Calculated properties

r²SCAN predicts that Hf3CuAl3Si2 in P-62m has a D(EF) of 0.20 per eV per atom.